Computed values

* CuIn3Sn (C2/m): r2SCAN imaginary part of the interband dielectric function at 0.5 eV 174, imaginary part of the interband dielectric function at 0.75 eV 97, imaginary part of the interband dielectric function at 1 eV 68, imaginary part of the interband dielectric function at 1.25 eV 54, imaginary part of the interband dielectric function at 1.5 eV 42, imaginary part of the interband dielectric function at 2 eV 22